Computed values

Crystal & Space group & Case & Functional & Remark & Result \\
\hline
B-Ta2O5 & C2/c, no. 15 & Ir(Ta) & hybrid DFT (HSE06) & - & PL FWHM (300 K, electron capture, initial charge 0) 0.69 eV \\
Be2SnSiAs4 & I-4 & P on Si's site & r2SCAN with HSE06 band edges & further charges may be stable & emission linewidth at 300 K for hole capture by the 0 charge state 0.26 eV \\
rutile SnO2 & P42/mnm & Ge on Sn's site & r2SCAN with HSE06 band edges & - & PL FWHM (300 K, electron capture, initial charge +1) 0.59 eV \\
double perovskite Sr2DyNbO6 & - & Vac(O), on the 4e position, fractional coordinates 0.18, 0.02, 0.27 & r2SCAN with HSE06 band edges & further charges may be stable & emission linewidth at 300 K for hole capture by the +1 charge state 0.64 eV \\
hexagonal perovskite Ba3MgSb2O9 & - & Vac(O), 6h position, fractional coordinates 0.52, 0.04, 0.25 & r2SCAN with HSE06 band edges & - & emission linewidth at 300 K for hole capture by the +1 charge state 0.72 eV \\
cubic Y2O3 & - & Vac(Y), position 8a, x/a = 0, y/b = 0, z/c = 0 & r2SCAN with HSE06 band edges & - & PL FWHM (300 K, electron capture, initial charge -2) 0.64 eV \\
CsAs2Se3 & Pnma & I on Se's site, site 4c at 0.09 0.25 0.59 & r2SCAN+rVV10 with HSE06 band edges & - & emission linewidth at 300 K for hole capture by the 0 charge state 0.34 eV \\
hexagonal InGaO3 & P63/mmc & Mg on In's site & DD-RSH-CAM & - & PL FWHM (300 K, electron capture, initial charge 0) 0.71 eV \\